Relaxed structures from a DFT study of In2O3 (Ia-3); bixbyite-type structure, in shear on (011) along [1-11]

They can include metastable forms, forms that only their symmetry keeps from distorting, and reference structures, such as a clean host or a free molecule. Many lattices were held, and may come from another functional.

The crystal (In2O3), relaxed in r2SCAN with its shear strain held at 1.4% and its other strains free:
{"group": "P-1", "cell": {"a": 8.765, "b": 8.798, "c": 8.798, "alpha": 109.46, "beta": 108.85, "gamma": 109.78}, "sites": [["In", "1b", 0, 0, 0.5], ["In", "1c", 0, 0.5, 0], ["In", "1d", 0.5, 0, 0], ["In", "1h", 0.5, 0.5, 0.5], ["In", "2i", 0.0337, 0.784, 0.7501], ["In", "2i", 0.2169, 0.2502, 0.9664], ["In", "2i", 0.2491, 0.4657, 0.7154], ["In", "2i", 0.2501, 0.9659, 0.2161], ["In", "2i", 0.2844, 0.7505, 0.5342], ["In", "2i", 0.4656, 0.7154, 0.2497], ["O", "2i", 0.0074, 0.2726, 0.0443], ["O", "2i", 0.0373, 0.7652, 0.4923], ["O", "2i", 0.0442, 0.008, 0.2714], ["O", "2i", 0.2265, 0.7344, 0.2719], ["O", "2i", 0.2277, 0.4631, 0.4551], ["O", "2i", 0.2372, 0.5086, 0.9638], ["O", "2i", 0.2638, 0.7275, 0.772], ["O", "2i", 0.2712, 0.2269, 0.7342], ["O", "2i", 0.2725, 0.045, 0.0079], ["O", "2i", 0.4548, 0.2268, 0.4636], ["O", "2i", 0.4627, 0.4547, 0.2277], ["O", "2i", 0.4922, 0.0372, 0.7653]]}

The crystal (In2O3), relaxed in r2SCAN with its shear strain held at 3.5% and its other strains free:
{"group": "P-1", "cell": {"a": 8.719, "b": 8.796, "c": 8.797, "alpha": 109.41, "beta": 107.94, "gamma": 110.28}, "sites": [["In", "1b", 0, 0, 0.5], ["In", "1c", 0, 0.5, 0], ["In", "1d", 0.5, 0, 0], ["In", "1h", 0.5, 0.5, 0.5], ["In", "2i", 0.0332, 0.7839, 0.7503], ["In", "2i", 0.2181, 0.2505, 0.9668], ["In", "2i", 0.248, 0.4652, 0.7145], ["In", "2i", 0.2502, 0.9656, 0.2163], ["In", "2i", 0.285, 0.7513, 0.5345], ["In", "2i", 0.465, 0.7145, 0.2492], ["O", "2i", 0.0066, 0.2728, 0.0434], ["O", "2i", 0.0379, 0.7662, 0.4926], ["O", "2i", 0.0432, 0.0083, 0.2696], ["O", "2i", 0.2248, 0.7325, 0.2711], ["O", "2i", 0.2278, 0.463, 0.455], ["O", "2i", 0.2401, 0.5095, 0.9648], ["O", "2i", 0.2625, 0.727, 0.7712], ["O", "2i", 0.2697, 0.2261, 0.7324], ["O", "2i", 0.2725, 0.0452, 0.0078], ["O", "2i", 0.4543, 0.2253, 0.4643], ["O", "2i", 0.462, 0.4538, 0.2279], ["O", "2i", 0.4924, 0.0376, 0.7662]]}

The crystal (In2O3), relaxed in r2SCAN with its shear strain held at 7% and its other strains free:
{"group": "P-1", "cell": {"a": 8.647, "b": 8.789, "c": 8.793, "alpha": 109.21, "beta": 106.45, "gamma": 111.14}, "sites": [["In", "1b", 0, 0, 0.5], ["In", "1c", 0, 0.5, 0], ["In", "1d", 0.5, 0, 0], ["In", "1h", 0.5, 0.5, 0.5], ["In", "2i", 0.0323, 0.7836, 0.7504], ["In", "2i", 0.22, 0.2509, 0.9676], ["In", "2i", 0.246, 0.4643, 0.7132], ["In", "2i", 0.2504, 0.9653, 0.2168], ["In", "2i", 0.2859, 0.7526, 0.5349], ["In", "2i", 0.4638, 0.7127, 0.2481], ["O", "2i", 0.0054, 0.2727, 0.0418], ["O", "2i", 0.0393, 0.7684, 0.4933], ["O", "2i", 0.0421, 0.009, 0.2669], ["O", "2i", 0.2216, 0.7289, 0.2696], ["O", "2i", 0.2278, 0.4632, 0.4551], ["O", "2i", 0.2447, 0.5113, 0.9663], ["O", "2i", 0.2603, 0.7259, 0.7699], ["O", "2i", 0.2673, 0.2252, 0.7299], ["O", "2i", 0.273, 0.0456, 0.0076], ["O", "2i", 0.4531, 0.2227, 0.4655], ["O", "2i", 0.4606, 0.4522, 0.2283], ["O", "2i", 0.4926, 0.0381, 0.7673]]}

The crystal (In2O3), relaxed in r2SCAN with its shear strain held at 10.5% and its other strains free:
{"group": "P-1", "cell": {"a": 8.583, "b": 8.779, "c": 8.787, "alpha": 108.88, "beta": 104.98, "gamma": 112.05}, "sites": [["In", "1b", 0, 0, 0.5], ["In", "1c", 0, 0.5, 0], ["In", "1d", 0.5, 0, 0], ["In", "1h", 0.5, 0.5, 0.5], ["In", "2i", 0.0311, 0.7828, 0.7503], ["In", "2i", 0.2219, 0.2513, 0.9685], ["In", "2i", 0.2441, 0.4634, 0.7123], ["In", "2i", 0.2506, 0.9651, 0.2177], ["In", "2i", 0.2868, 0.754, 0.5352], ["In", "2i", 0.4626, 0.7107, 0.2471], ["O", "2i", 0.0041, 0.2722, 0.04], ["O", "2i", 0.041, 0.7711, 0.494], ["O", "2i", 0.0414, 0.0103, 0.2645], ["O", "2i", 0.218, 0.7247, 0.2679], ["O", "2i", 0.2279, 0.4638, 0.4556], ["O", "2i", 0.2497, 0.5135, 0.9679], ["O", "2i", 0.2577, 0.7245, 0.7685], ["O", "2i", 0.2651, 0.2247, 0.7279], ["O", "2i", 0.2739, 0.0463, 0.0076], ["O", "2i", 0.4517, 0.2197, 0.4668], ["O", "2i", 0.459, 0.4505, 0.2289], ["O", "2i", 0.4927, 0.0384, 0.7681]]}

The crystal (In2O3), relaxed in r2SCAN with its shear strain held at 14% and its other strains free:
{"group": "P-1", "cell": {"a": 8.525, "b": 8.764, "c": 8.778, "alpha": 108.41, "beta": 103.57, "gamma": 112.98}, "sites": [["In", "1b", 0, 0, 0.5], ["In", "1c", 0, 0.5, 0], ["In", "1d", 0.5, 0, 0], ["In", "1h", 0.5, 0.5, 0.5], ["In", "2i", 0.0293, 0.7814, 0.7497], ["In", "2i", 0.2239, 0.2518, 0.9695], ["In", "2i", 0.2422, 0.4626, 0.7117], ["In", "2i", 0.2509, 0.9648, 0.2189], ["In", "2i", 0.2877, 0.7556, 0.5355], ["In", "2i", 0.4615, 0.7087, 0.2459], ["O", "2i", 0.003, 0.2713, 0.0381], ["O", "2i", 0.0415, 0.0122, 0.2625], ["O", "2i", 0.043, 0.7741, 0.4947], ["O", "2i", 0.2139, 0.72, 0.2658], ["O", "2i", 0.2281, 0.4648, 0.4563], ["O", "2i", 0.2545, 0.7227, 0.7669], ["O", "2i", 0.2549, 0.5159, 0.9695], ["O", "2i", 0.263, 0.2245, 0.7266], ["O", "2i", 0.2752, 0.0472, 0.0079], ["O", "2i", 0.4502, 0.2166, 0.4683], ["O", "2i", 0.4573, 0.4489, 0.2297], ["O", "2i", 0.4926, 0.0386, 0.7684]]}

The crystal (In2O3), relaxed in r2SCAN with its shear strain held at 17.5% and its other strains free:
{"group": "P-1", "cell": {"a": 8.476, "b": 8.746, "c": 8.766, "alpha": 107.76, "beta": 102.21, "gamma": 113.94}, "sites": [["In", "1b", 0, 0, 0.5], ["In", "1c", 0, 0.5, 0], ["In", "1d", 0.5, 0, 0], ["In", "1h", 0.5, 0.5, 0.5], ["In", "2i", 0.0265, 0.7789, 0.7482], ["In", "2i", 0.2261, 0.2524, 0.9711], ["In", "2i", 0.2403, 0.4619, 0.7117], ["In", "2i", 0.2511, 0.9647, 0.2206], ["In", "2i", 0.2886, 0.7573, 0.5356], ["In", "2i", 0.4604, 0.7066, 0.2447], ["O", "2i", 0.0021, 0.27, 0.0361], ["O", "2i", 0.0424, 0.0151, 0.2611], ["O", "2i", 0.0455, 0.7777, 0.4954], ["O", "2i", 0.2093, 0.7146, 0.2635], ["O", "2i", 0.2286, 0.4662, 0.4577], ["O", "2i", 0.2504, 0.7202, 0.765], ["O", "2i", 0.2606, 0.5189, 0.9713], ["O", "2i", 0.261, 0.2247, 0.726], ["O", "2i", 0.2776, 0.0489, 0.0091], ["O", "2i", 0.4487, 0.213, 0.4702], ["O", "2i", 0.4557, 0.4474, 0.2309], ["O", "2i", 0.4926, 0.0385, 0.7682]]}

The crystal (In2O3), relaxed in r2SCAN with its shear strain held at 21% and its other strains free:
{"group": "P-1", "cell": {"a": 8.437, "b": 8.721, "c": 8.753, "alpha": 106.93, "beta": 100.92, "gamma": 114.87}, "sites": [["In", "1b", 0, 0, 0.5], ["In", "1c", 0, 0.5, 0], ["In", "1d", 0.5, 0, 0], ["In", "1h", 0.5, 0.5, 0.5], ["In", "2i", 0.0213, 0.7738, 0.7448], ["In", "2i", 0.2289, 0.2536, 0.9736], ["In", "2i", 0.239, 0.4617, 0.7128], ["In", "2i", 0.2513, 0.9647, 0.2228], ["In", "2i", 0.2899, 0.7596, 0.5357], ["In", "2i", 0.4597, 0.7049, 0.2435], ["O", "2i", 0.0013, 0.268, 0.034], ["O", "2i", 0.0449, 0.0199, 0.2609], ["O", "2i", 0.0484, 0.7815, 0.4958], ["O", "2i", 0.204, 0.7086, 0.2607], ["O", "2i", 0.2298, 0.4685, 0.4604], ["O", "2i", 0.2446, 0.7169, 0.7625], ["O", "2i", 0.2588, 0.2253, 0.7266], ["O", "2i", 0.2668, 0.5227, 0.9737], ["O", "2i", 0.2821, 0.0524, 0.0125], ["O", "2i", 0.4471, 0.2088, 0.4726], ["O", "2i", 0.4539, 0.4462, 0.2327], ["O", "2i", 0.4923, 0.0379, 0.7674]]}

The crystal (In2O3), relaxed in r2SCAN with its shear strain held at 28% and its other strains free:
{"group": "P-1", "cell": {"a": 8.394, "b": 8.644, "c": 8.757, "alpha": 104.5, "beta": 98.8, "gamma": 116.06}, "sites": [["In", "1b", 0, 0, 0.5], ["In", "1c", 0, 0.5, 0], ["In", "1d", 0.5, 0, 0], ["In", "1h", 0.5, 0.5, 0.5], ["In", "2i", 0.0022, 0.2507, 0.2722], ["In", "2i", 0.2354, 0.4604, 0.7186], ["In", "2i", 0.2468, 0.2683, 0.9921], ["In", "2i", 0.2525, 0.9655, 0.232], ["In", "2i", 0.2935, 0.7667, 0.5387], ["In", "2i", 0.4627, 0.7083, 0.2429], ["O", "2i", 0.005, 0.2629, 0.0352], ["O", "2i", 0.0543, 0.7857, 0.4928], ["O", "2i", 0.0688, 0.0484, 0.2812], ["O", "2i", 0.1937, 0.6979, 0.2511], ["O", "2i", 0.2264, 0.7057, 0.7555], ["O", "2i", 0.2365, 0.4779, 0.4719], ["O", "2i", 0.2527, 0.2258, 0.7387], ["O", "2i", 0.2822, 0.5343, 0.9811], ["O", "2i", 0.3022, 0.0709, 0.035], ["O", "2i", 0.4475, 0.199, 0.4819], ["O", "2i", 0.4557, 0.4516, 0.2411], ["O", "2i", 0.4881, 0.0323, 0.7645]]}

The crystal (In2O3), relaxed in r2SCAN with its shear strain held at 24.5% and its other strains free:
{"group": "P-1", "cell": {"a": 8.406, "b": 8.679, "c": 8.747, "alpha": 105.84, "beta": 99.79, "gamma": 115.54}, "sites": [["In", "1b", 0, 0, 0.5], ["In", "1c", 0, 0.5, 0], ["In", "1d", 0.5, 0, 0], ["In", "1h", 0.5, 0.5, 0.5], ["In", "2i", 0.0092, 0.7613, 0.7363], ["In", "2i", 0.2337, 0.2564, 0.9787], ["In", "2i", 0.2378, 0.4621, 0.7156], ["In", "2i", 0.2517, 0.9654, 0.2266], ["In", "2i", 0.2924, 0.7647, 0.5372], ["In", "2i", 0.4598, 0.7046, 0.2429], ["O", "2i", 0.001, 0.2647, 0.0333], ["O", "2i", 0.05, 0.7832, 0.4942], ["O", "2i", 0.0503, 0.0287, 0.2645], ["O", "2i", 0.1988, 0.7029, 0.2573], ["O", "2i", 0.233, 0.4738, 0.4658], ["O", "2i", 0.2368, 0.7133, 0.7596], ["O", "2i", 0.2565, 0.226, 0.7298], ["O", "2i", 0.2729, 0.5271, 0.9767], ["O", "2i", 0.2932, 0.0626, 0.0243], ["O", "2i", 0.4457, 0.204, 0.4758], ["O", "2i", 0.4529, 0.4473, 0.2361], ["O", "2i", 0.4906, 0.0363, 0.7655]]}

The crystal (In2O3), relaxed in PBEsol with its shear strain held at 1.4% and its other strains free:
{"group": "P-1", "cell": {"a": 8.764, "b": 8.797, "c": 8.797, "alpha": 109.46, "beta": 108.86, "gamma": 109.77}, "sites": [["In", "1b", 0, 0, 0.5], ["In", "1c", 0, 0.5, 0], ["In", "1d", 0.5, 0, 0], ["In", "1h", 0.5, 0.5, 0.5], ["In", "2i", 0.0338, 0.7841, 0.7501], ["In", "2i", 0.2168, 0.2502, 0.9662], ["In", "2i", 0.2492, 0.4656, 0.7153], ["In", "2i", 0.2501, 0.9658, 0.216], ["In", "2i", 0.2845, 0.7505, 0.5343], ["In", "2i", 0.4655, 0.7153, 0.2497], ["O", "2i", 0.0073, 0.2725, 0.044], ["O", "2i", 0.0372, 0.7652, 0.4924], ["O", "2i", 0.0439, 0.0079, 0.2713], ["O", "2i", 0.2266, 0.7344, 0.2718], ["O", "2i", 0.2278, 0.4632, 0.4554], ["O", "2i", 0.2372, 0.5084, 0.9639], ["O", "2i", 0.2639, 0.7276, 0.772], ["O", "2i", 0.2711, 0.2271, 0.7342], ["O", "2i", 0.2722, 0.0446, 0.0077], ["O", "2i", 0.455, 0.227, 0.4637], ["O", "2i", 0.4628, 0.4549, 0.2278], ["O", "2i", 0.4923, 0.037, 0.7652]]}

The crystal (In2O3), relaxed in PBEsol with its shear strain held at 3.5% and its other strains free:
{"group": "P-1", "cell": {"a": 8.717, "b": 8.796, "c": 8.797, "alpha": 109.42, "beta": 107.94, "gamma": 110.27}, "sites": [["In", "1b", 0, 0, 0.5], ["In", "1c", 0, 0.5, 0], ["In", "1d", 0.5, 0, 0], ["In", "1h", 0.5, 0.5, 0.5], ["In", "2i", 0.0333, 0.784, 0.7503], ["In", "2i", 0.2179, 0.2505, 0.9667], ["In", "2i", 0.248, 0.4651, 0.7144], ["In", "2i", 0.2502, 0.9655, 0.2162], ["In", "2i", 0.2851, 0.7513, 0.5347], ["In", "2i", 0.4648, 0.7144, 0.2492], ["O", "2i", 0.0064, 0.2726, 0.0431], ["O", "2i", 0.0378, 0.7661, 0.4928], ["O", "2i", 0.0429, 0.008, 0.2696], ["O", "2i", 0.2249, 0.7326, 0.2711], ["O", "2i", 0.2279, 0.4631, 0.4553], ["O", "2i", 0.2399, 0.5093, 0.9649], ["O", "2i", 0.2628, 0.7272, 0.7713], ["O", "2i", 0.2695, 0.2262, 0.7323], ["O", "2i", 0.2722, 0.0448, 0.0075], ["O", "2i", 0.4544, 0.2255, 0.4643], ["O", "2i", 0.462, 0.454, 0.2279], ["O", "2i", 0.4925, 0.0374, 0.7662]]}

The crystal (In2O3), relaxed in PBEsol with its shear strain held at 7% and its other strains free:
{"group": "P-1", "cell": {"a": 8.645, "b": 8.789, "c": 8.792, "alpha": 109.23, "beta": 106.44, "gamma": 111.11}, "sites": [["In", "1b", 0, 0, 0.5], ["In", "1c", 0, 0.5, 0], ["In", "1d", 0.5, 0, 0], ["In", "1h", 0.5, 0.5, 0.5], ["In", "2i", 0.0324, 0.7836, 0.7504], ["In", "2i", 0.2198, 0.2509, 0.9674], ["In", "2i", 0.2461, 0.4643, 0.7132], ["In", "2i", 0.2504, 0.9653, 0.2168], ["In", "2i", 0.2861, 0.7526, 0.5351], ["In", "2i", 0.4637, 0.7126, 0.2482], ["O", "2i", 0.005, 0.2724, 0.0414], ["O", "2i", 0.0391, 0.7682, 0.4934], ["O", "2i", 0.0417, 0.0087, 0.267], ["O", "2i", 0.2218, 0.7291, 0.2697], ["O", "2i", 0.2278, 0.4634, 0.4554], ["O", "2i", 0.2445, 0.5111, 0.9664], ["O", "2i", 0.2607, 0.7263, 0.7701], ["O", "2i", 0.2672, 0.2253, 0.7299], ["O", "2i", 0.2725, 0.0452, 0.0073], ["O", "2i", 0.4531, 0.223, 0.4655], ["O", "2i", 0.4606, 0.4524, 0.2282], ["O", "2i", 0.4926, 0.0379, 0.7672]]}

The crystal (In2O3), relaxed in PBEsol with its shear strain held at 10.5% and its other strains free:
{"group": "P-1", "cell": {"a": 8.579, "b": 8.779, "c": 8.786, "alpha": 108.91, "beta": 104.97, "gamma": 111.99}, "sites": [["In", "1b", 0, 0, 0.5], ["In", "1c", 0, 0.5, 0], ["In", "1d", 0.5, 0, 0], ["In", "1h", 0.5, 0.5, 0.5], ["In", "2i", 0.0311, 0.7828, 0.7503], ["In", "2i", 0.2217, 0.2513, 0.9683], ["In", "2i", 0.2442, 0.4634, 0.7122], ["In", "2i", 0.2507, 0.965, 0.2177], ["In", "2i", 0.287, 0.754, 0.5355], ["In", "2i", 0.4625, 0.7106, 0.2471], ["O", "2i", 0.0038, 0.2718, 0.0396], ["O", "2i", 0.0406, 0.7706, 0.494], ["O", "2i", 0.0409, 0.0099, 0.2647], ["O", "2i", 0.2182, 0.7251, 0.268], ["O", "2i", 0.2278, 0.464, 0.4557], ["O", "2i", 0.2493, 0.5132, 0.968], ["O", "2i", 0.2584, 0.7251, 0.769], ["O", "2i", 0.265, 0.2247, 0.7279], ["O", "2i", 0.2731, 0.0457, 0.0073], ["O", "2i", 0.4516, 0.2202, 0.4667], ["O", "2i", 0.4591, 0.4507, 0.2286], ["O", "2i", 0.4925, 0.0381, 0.7678]]}

The crystal (In2O3), relaxed in PBEsol with its shear strain held at 14% and its other strains free:
{"group": "P-1", "cell": {"a": 8.521, "b": 8.764, "c": 8.777, "alpha": 108.47, "beta": 103.54, "gamma": 112.89}, "sites": [["In", "1b", 0, 0, 0.5], ["In", "1c", 0, 0.5, 0], ["In", "1d", 0.5, 0, 0], ["In", "1h", 0.5, 0.5, 0.5], ["In", "2i", 0.0292, 0.7813, 0.7497], ["In", "2i", 0.2238, 0.2517, 0.9693], ["In", "2i", 0.2423, 0.4626, 0.7116], ["In", "2i", 0.2509, 0.9648, 0.2189], ["In", "2i", 0.288, 0.7557, 0.5358], ["In", "2i", 0.4613, 0.7084, 0.2459], ["O", "2i", 0.0026, 0.2709, 0.0376], ["O", "2i", 0.0408, 0.0116, 0.2627], ["O", "2i", 0.0424, 0.7734, 0.4946], ["O", "2i", 0.2143, 0.7205, 0.2661], ["O", "2i", 0.228, 0.465, 0.4564], ["O", "2i", 0.2543, 0.5156, 0.9695], ["O", "2i", 0.2556, 0.7236, 0.7677], ["O", "2i", 0.2628, 0.2244, 0.7263], ["O", "2i", 0.2742, 0.0465, 0.0075], ["O", "2i", 0.45, 0.2172, 0.4681], ["O", "2i", 0.4575, 0.4491, 0.2292], ["O", "2i", 0.4924, 0.0383, 0.7681]]}

The crystal (In2O3), relaxed in PBEsol with its shear strain held at 17.5% and its other strains free:
{"group": "P-1", "cell": {"a": 8.471, "b": 8.745, "c": 8.764, "alpha": 107.86, "beta": 102.16, "gamma": 113.82}, "sites": [["In", "1b", 0, 0, 0.5], ["In", "1c", 0, 0.5, 0], ["In", "1d", 0.5, 0, 0], ["In", "1h", 0.5, 0.5, 0.5], ["In", "2i", 0.0266, 0.7789, 0.7483], ["In", "2i", 0.2259, 0.2524, 0.9706], ["In", "2i", 0.2405, 0.462, 0.7116], ["In", "2i", 0.2512, 0.9647, 0.2206], ["In", "2i", 0.2891, 0.7574, 0.536], ["In", "2i", 0.4602, 0.7063, 0.2447], ["O", "2i", 0.0014, 0.2695, 0.0355], ["O", "2i", 0.0415, 0.0142, 0.2613], ["O", "2i", 0.0447, 0.7766, 0.4953], ["O", "2i", 0.2099, 0.7153, 0.2639], ["O", "2i", 0.2283, 0.4663, 0.4576], ["O", "2i", 0.2519, 0.7215, 0.7661], ["O", "2i", 0.2596, 0.5184, 0.9712], ["O", "2i", 0.2608, 0.2245, 0.7254], ["O", "2i", 0.2763, 0.048, 0.0085], ["O", "2i", 0.4484, 0.2138, 0.4698], ["O", "2i", 0.4557, 0.4475, 0.2302], ["O", "2i", 0.4923, 0.0383, 0.7679]]}

The crystal (In2O3), relaxed in PBEsol with its shear strain held at 21% and its other strains free:
{"group": "P-1", "cell": {"a": 8.429, "b": 8.717, "c": 8.751, "alpha": 107.03, "beta": 100.88, "gamma": 114.67}, "sites": [["In", "1b", 0, 0, 0.5], ["In", "1c", 0, 0.5, 0], ["In", "1d", 0.5, 0, 0], ["In", "1h", 0.5, 0.5, 0.5], ["In", "2i", 0.0208, 0.7732, 0.7446], ["In", "2i", 0.2287, 0.2534, 0.973], ["In", "2i", 0.2391, 0.4618, 0.7126], ["In", "2i", 0.2513, 0.9648, 0.2229], ["In", "2i", 0.2906, 0.7602, 0.5364], ["In", "2i", 0.4594, 0.7046, 0.2436], ["O", "2i", 0.0006, 0.2674, 0.0336], ["O", "2i", 0.0436, 0.0188, 0.2612], ["O", "2i", 0.0474, 0.7799, 0.4955], ["O", "2i", 0.2048, 0.7096, 0.2611], ["O", "2i", 0.2295, 0.4689, 0.4602], ["O", "2i", 0.2467, 0.7187, 0.764], ["O", "2i", 0.2587, 0.2251, 0.726], ["O", "2i", 0.2654, 0.5219, 0.9735], ["O", "2i", 0.2809, 0.0517, 0.0125], ["O", "2i", 0.4467, 0.2099, 0.4721], ["O", "2i", 0.4541, 0.4463, 0.2319], ["O", "2i", 0.4918, 0.0378, 0.7671]]}

The crystal (In2O3), relaxed in PBEsol with its shear strain held at 28% and its other strains free:
{"group": "P-1", "cell": {"a": 8.383, "b": 8.635, "c": 8.751, "alpha": 104.68, "beta": 98.71, "gamma": 115.77}, "sites": [["In", "1b", 0, 0, 0.5], ["In", "1c", 0, 0.5, 0], ["In", "1d", 0.5, 0, 0], ["In", "1h", 0.5, 0.5, 0.5], ["In", "2i", 0.0023, 0.2509, 0.2722], ["In", "2i", 0.2364, 0.4612, 0.7188], ["In", "2i", 0.2453, 0.267, 0.9906], ["In", "2i", 0.2532, 0.966, 0.2327], ["In", "2i", 0.2943, 0.7674, 0.5391], ["In", "2i", 0.4617, 0.707, 0.2427], ["O", "2i", 0.0041, 0.2628, 0.0352], ["O", "2i", 0.0526, 0.7835, 0.4924], ["O", "2i", 0.0642, 0.044, 0.2787], ["O", "2i", 0.1952, 0.6994, 0.2527], ["O", "2i", 0.2294, 0.7088, 0.7575], ["O", "2i", 0.236, 0.478, 0.4715], ["O", "2i", 0.2533, 0.2257, 0.7376], ["O", "2i", 0.2799, 0.5334, 0.9809], ["O", "2i", 0.3002, 0.0693, 0.0348], ["O", "2i", 0.4466, 0.2011, 0.481], ["O", "2i", 0.4558, 0.4508, 0.2398], ["O", "2i", 0.4875, 0.0325, 0.7638]]}

The crystal (In2O3), relaxed in PBEsol with its shear strain held at 24.5% and its other strains free:
{"group": "P-1", "cell": {"a": 8.398, "b": 8.671, "c": 8.745, "alpha": 106.01, "beta": 99.71, "gamma": 115.29}, "sites": [["In", "1b", 0, 0, 0.5], ["In", "1c", 0, 0.5, 0], ["In", "1d", 0.5, 0, 0], ["In", "1h", 0.5, 0.5, 0.5], ["In", "2i", 0.0089, 0.7608, 0.7362], ["In", "2i", 0.2322, 0.2552, 0.977], ["In", "2i", 0.2384, 0.4626, 0.7154], ["In", "2i", 0.2523, 0.9659, 0.2271], ["In", "2i", 0.293, 0.7652, 0.5378], ["In", "2i", 0.4591, 0.7036, 0.2427], ["O", "2i", 0.0001, 0.7358, 0.9669], ["O", "2i", 0.0476, 0.0262, 0.2636], ["O", "2i", 0.0484, 0.7811, 0.4937], ["O", "2i", 0.2, 0.7047, 0.2581], ["O", "2i", 0.2327, 0.4743, 0.4652], ["O", "2i", 0.2393, 0.7155, 0.7613], ["O", "2i", 0.2565, 0.2255, 0.7285], ["O", "2i", 0.2709, 0.5257, 0.9763], ["O", "2i", 0.2916, 0.0615, 0.0242], ["O", "2i", 0.4452, 0.2054, 0.475], ["O", "2i", 0.4532, 0.447, 0.235], ["O", "2i", 0.4899, 0.0365, 0.7653]]}

The crystal (In2O3), relaxed in RPBE with its shear strain held at 1.4% and its other strains free:
{"group": "P-1", "cell": {"a": 8.952, "b": 8.988, "c": 8.988, "alpha": 109.46, "beta": 108.86, "gamma": 109.75}, "sites": [["In", "1b", 0, 0, 0.5], ["In", "1c", 0, 0.5, 0], ["In", "1d", 0.5, 0, 0], ["In", "1h", 0.5, 0.5, 0.5], ["In", "2i", 0.034, 0.7843, 0.7501], ["In", "2i", 0.2164, 0.2502, 0.9659], ["In", "2i", 0.2492, 0.4653, 0.7151], ["In", "2i", 0.2501, 0.9655, 0.2157], ["In", "2i", 0.2848, 0.7504, 0.5346], ["In", "2i", 0.4652, 0.7151, 0.2497], ["O", "2i", 0.006, 0.272, 0.0437], ["O", "2i", 0.0382, 0.7661, 0.4938], ["O", "2i", 0.0436, 0.0066, 0.2708], ["O", "2i", 0.2272, 0.7335, 0.2718], ["O", "2i", 0.2278, 0.4622, 0.4559], ["O", "2i", 0.2361, 0.5069, 0.9628], ["O", "2i", 0.2646, 0.7274, 0.7713], ["O", "2i", 0.2712, 0.2275, 0.7334], ["O", "2i", 0.2718, 0.0443, 0.0063], ["O", "2i", 0.4556, 0.2269, 0.4627], ["O", "2i", 0.4619, 0.4554, 0.2277], ["O", "2i", 0.4938, 0.038, 0.7663]]}

The crystal (In2O3), relaxed in RPBE with its shear strain held at 3.5% and its other strains free:
{"group": "P-1", "cell": {"a": 8.901, "b": 8.986, "c": 8.988, "alpha": 109.41, "beta": 107.95, "gamma": 110.2}, "sites": [["In", "1b", 0, 0, 0.5], ["In", "1c", 0, 0.5, 0], ["In", "1d", 0.5, 0, 0], ["In", "1h", 0.5, 0.5, 0.5], ["In", "2i", 0.0335, 0.7843, 0.7502], ["In", "2i", 0.2174, 0.2505, 0.9664], ["In", "2i", 0.2481, 0.4648, 0.7142], ["In", "2i", 0.2502, 0.9654, 0.2158], ["In", "2i", 0.2854, 0.7511, 0.5349], ["In", "2i", 0.4645, 0.7142, 0.2492], ["O", "2i", 0.0053, 0.2721, 0.0429], ["O", "2i", 0.0389, 0.7672, 0.4941], ["O", "2i", 0.0429, 0.0069, 0.2692], ["O", "2i", 0.2256, 0.7318, 0.2711], ["O", "2i", 0.2279, 0.462, 0.4559], ["O", "2i", 0.2386, 0.5077, 0.9636], ["O", "2i", 0.2633, 0.7269, 0.7704], ["O", "2i", 0.2697, 0.2266, 0.7316], ["O", "2i", 0.2719, 0.0446, 0.0062], ["O", "2i", 0.4553, 0.2255, 0.4633], ["O", "2i", 0.4612, 0.4547, 0.2278], ["O", "2i", 0.4942, 0.0385, 0.7675]]}

The crystal (In2O3), relaxed in RPBE with its shear strain held at 7% and its other strains free:
{"group": "P-1", "cell": {"a": 8.823, "b": 8.978, "c": 8.986, "alpha": 109.22, "beta": 106.47, "gamma": 110.95}, "sites": [["In", "1b", 0, 0, 0.5], ["In", "1c", 0, 0.5, 0], ["In", "1d", 0.5, 0, 0], ["In", "1h", 0.5, 0.5, 0.5], ["In", "2i", 0.0324, 0.7838, 0.7502], ["In", "2i", 0.2192, 0.2509, 0.9672], ["In", "2i", 0.2464, 0.464, 0.7131], ["In", "2i", 0.2506, 0.9652, 0.2164], ["In", "2i", 0.2861, 0.7522, 0.5353], ["In", "2i", 0.4635, 0.7125, 0.2481], ["O", "2i", 0.0043, 0.2721, 0.0417], ["O", "2i", 0.0402, 0.7693, 0.4946], ["O", "2i", 0.042, 0.0079, 0.2668], ["O", "2i", 0.2226, 0.7286, 0.2696], ["O", "2i", 0.228, 0.462, 0.4561], ["O", "2i", 0.2428, 0.5092, 0.9649], ["O", "2i", 0.2607, 0.7257, 0.7689], ["O", "2i", 0.2674, 0.2255, 0.7293], ["O", "2i", 0.2723, 0.0452, 0.0063], ["O", "2i", 0.4545, 0.2231, 0.4646], ["O", "2i", 0.4601, 0.4534, 0.2281], ["O", "2i", 0.4945, 0.0392, 0.7691]]}

The crystal (In2O3), relaxed in RPBE with its shear strain held at 10.5% and its other strains free:
{"group": "P-1", "cell": {"a": 8.753, "b": 8.964, "c": 8.982, "alpha": 108.91, "beta": 105.02, "gamma": 111.7}, "sites": [["In", "1b", 0, 0, 0.5], ["In", "1c", 0, 0.5, 0], ["In", "1d", 0.5, 0, 0], ["In", "1h", 0.5, 0.5, 0.5], ["In", "2i", 0.0308, 0.7829, 0.7499], ["In", "2i", 0.2211, 0.2514, 0.968], ["In", "2i", 0.2447, 0.4632, 0.7123], ["In", "2i", 0.251, 0.9652, 0.2172], ["In", "2i", 0.2869, 0.7533, 0.5356], ["In", "2i", 0.4623, 0.7106, 0.247], ["O", "2i", 0.0036, 0.2717, 0.0404], ["O", "2i", 0.0416, 0.0092, 0.2648], ["O", "2i", 0.0418, 0.7719, 0.4953], ["O", "2i", 0.2193, 0.7249, 0.2679], ["O", "2i", 0.2282, 0.4625, 0.4567], ["O", "2i", 0.2469, 0.5111, 0.9661], ["O", "2i", 0.2578, 0.7243, 0.7673], ["O", "2i", 0.2652, 0.2248, 0.7276], ["O", "2i", 0.273, 0.0461, 0.0066], ["O", "2i", 0.4534, 0.2205, 0.4659], ["O", "2i", 0.4589, 0.4522, 0.2286], ["O", "2i", 0.4947, 0.0397, 0.7703]]}
